First-principles data

crystal & system & functional & remark & result \\
\hline
a free-standing (-111) film of 6 cation layers cut from monoclinic (P21/c) Hf0.5Zr0.5O2 & Hf and Zr in alternate planes, with 2 H2O taken up on each face, doped with 2 N for O and 1 O vacancy per 44 Å² cell, dopants in the second cation layer at the face with the higher vacuum level before doping & r²SCAN+rVV10 & not checked against measurements; sensitive to the arrangement of H; the k-mesh can miss a band edge & IE at the face with the higher vacuum level in the undoped film 6.45 eV; ionisation potential at the surface with the lower vacuum level before doping 6.20 eV; electron affinity on the side that had the higher vacuum level in the undoped film 2.97 eV; χ, face with the lower vacuum level pre-doping 2.72 eV; computed band gap (counting any surface states) 3.48 eV \\
isolated slab with 2 metal-atom layers built from bulk ferroelectric Pca21 ZrO$_{2}$ in the (010) orientation & polar along c, each face carrying 2 × 2 F in place of 2 O per 27 Å² & r²SCAN+rVV10 & not checked against measurements; it may have no barrier to the lower form; only metastable; the k-mesh can miss a band edge & VBM depth below the mean vacuum level of the two faces 10.32 eV; χ (mean of both faces) 4.83 eV; computed band gap (counting any surface states) 5.49 eV \\